Simulation summary

DFT (r2SCAN) gives tetragonal GeLaMg<sub>2</sub>Pt (#107) a shortest Pt–Ge bond length of 2.53 angstrom, a shortest Mg–Pt bond length of 2.69 angstrom and a shortest La–Ge bond length of 3.24 angstrom.

DFT (r2SCAN) gives monoclinic B<sub>2</sub>Rh<sub>5</sub> (#15) a C<sub>abs</sub>/V of a small sphere in water (400–700 nm) of 14 μm²/μm³ and a C<sub>abs</sub>/V of a small sphere in water (700–1350 nm) of 3.0 μm²/μm³.

r²SCAN+rVV10 predicts that monoclinic AuGeTe (#14) has an unscreened Drude plasma frequency ħω_p of 3.65 eV, a minimum unscreened plasma energy over polarizations of 1.71 eV, a first (lowest) plasmon energy of 15.62 eV, a solar energy absorption of an opaque layer of 44 %, a VLT (10 nm film) of 23 % and a spectral width of the hyperbolic regime of 0.00 eV.

r²SCAN+rVV10 gives monoclinic At<sub>5</sub>In<sub>3</sub>Tl<sub>2</sub> (#12) an average Bader volume of Tl of 34.1 Å3, an average Bader volume of In of 32.6 Å3 and an average Bader volume of At of 52.9 Å3.

DFT (r2SCAN) gives tetragonal CuP<sub>2</sub>PdSr (#119) a C<sub>abs</sub>/V of a small sphere in water (400–700 nm) of 14 μm²/μm³ and a C<sub>abs</sub>/V of a small sphere in water (700–1350 nm) of 10 μm²/μm³.

r²SCAN+U+rVV10 gives monoclinic Cl<sub>6</sub>CrSr<sub>2</sub> (#14) a shortest Cr–Cl bond length of 2.38 angstrom and a shortest Sr–Cl bond length of 2.94 angstrom.

DFT (r2SCAN) gives monoclinic AuMn<sub>2</sub>N (#11) a mean Bader charge on manganese atoms of 1.14 e, a mean Bader charge on gold atoms of -0.66 e and a mean Bader charge on nitrogen atoms of -1.62 e.

DFT (r2SCAN) predicts that tetragonal MgRh<sub>2</sub>Sc<sub>3</sub> (#123) has a product of resistivity and electron mean free path along the least favourable axis of 18.7 ×10⁻¹⁶ Ω m².

DFT (r2SCAN) gives orthorhombic MoW (#65) a R at λ = 450 nm of 56 %, a R at λ = 550 nm of 58 %, a R at λ = 633 nm of 57 % and a R at λ = 650 nm of 57 %.

r²SCAN+U predicts that Li4Cr2Sn3V3O16 (P1) has a heat of formation of -2.2 eV atom⁻¹.

DFT (r2SCAN) predicts that BaPt2CuGa4 (R-3m) has an average Bader volume of Ba of 28.7 Å3, an average Bader volume of Pt of 24.3 Å3, an average Bader volume of Cu of 11.9 Å3 and an average Bader volume of Ga of 16.2 Å3.

hybrid DFT (HSE06) predicts that tetragonal Br<sub>5</sub>ClIrRb<sub>2</sub> (#107) has a computed E<sub>gap</sub> of 0.8 eV.

DFT (r2SCAN) predicts that rhombohedral AlCo<sub>8</sub>Fe<sub>4</sub>Si<sub>3</sub> (#166) has a Fe 3d PDOS at E<sub>F</sub> (states/eV/Fe atom) of 0.061, a Co 3d PDOS at E<sub>F</sub> (states/eV/Co atom) of 0.11, an Al 3p PDOS at E<sub>F</sub> (states/eV/Al atom) of 0.18 and a Si 3p PDOS at E<sub>F</sub> (states/eV/Si atom) of 0.19.

DFT (r2SCAN) gives tetragonal Ga<sub>2</sub>RuSrZn (#123) an average Bader volume of Sr of 20.6 Å3, an average Bader volume of Ru of 22.8 Å3, an average Bader volume of Zn of 21.0 Å3 and an average Bader volume of Ga of 22.7 Å3.

DFT (r2SCAN) gives La2Pd7Al12 (P-6) a spectral width of the hyperbolic regime of 0.00 eV and an interband ε<sub>2</sub> averaged over 800–2500 nm of 38.

hybrid DFT (HSE06) gives monoclinic KSnTe<sub>4</sub>V (#6) (remark: HSE06 closes the semilocal gap, though in our runs on magnetic salts it nearly always widened so narrow a gap, so its electrons may have settled in another state) a computed E<sub>gap</sub> of 0.0 eV.

r²SCAN+rVV10 gives RbPH2Cl8 (P-1) a heat of formation of -1.0 eV atom⁻¹.

DFT (r2SCAN) gives chalcopyrite As<sub>2</sub>BeSn (#122) a bulk-to-shear modulus ratio of 1.46, a longitudinal sound velocity of 5.01 km s⁻¹, a shear wave velocity of 3.00 km s⁻¹, an average sound velocity of 3.32 km s⁻¹, a Debye characteristic temperature of 351 K and a theoretical minimum κ<sub>L</sub> of 0.77 W m-1 K-1.

r²SCAN shifted to the HSE06 gap predicts that triclinic AuO<sub>6</sub>Sc<sub>3</sub> (#2) has a n(589 nm) at 34° from the a axis of 2.08, a n (λ = 589 nm, E at 22° to c) of 2.32 and a refractive index at 589 nm nearly normal to the ac plane of 2.43.

r²SCAN+rVV10 predicts that tetragonal AsAuTe<sub>2</sub> (#123) has a real part of the dielectric function at 633 nm of -21 and a dielectric loss factor ε″ at 633 nm wavelength of 19.

DFT (r2SCAN) gives NiSi64 (P-43m) an electric field gradient (EFG) V<sub>zz</sub> at nickel nuclei of 0.00 ×10²¹ V/m².

hybrid DFT (HSE06) predicts that rhombohedral BaBr<sub>6</sub>Ga<sub>2</sub> (#146) has a computed E<sub>gap</sub> of 4.2 eV.

r²SCAN+U gives tetragonal Cr<sub>2</sub>O<sub>6</sub>V (#136) a shear modulus of 115 GPa, an E-modulus of 296 GPa, a ν of 0.29, a ρ of 4.81 g/cm3, a modulus of hydrostatic compression of 233 GPa and an elastic anisotropy index Aᵁ of 2.0.

hybrid DFT (HSE06) gives orthorhombic CsNa<sub>2</sub>NpO<sub>5</sub> (#71) a computed E<sub>gap</sub> of 3.0 eV.